First-principles data

Within r2SCAN, with a core hole, LiNiN in P-6m2 (element: Ni) is found to have a ΔEB of Ni 2p3/2 (max − min over sites) of 0.00 eV.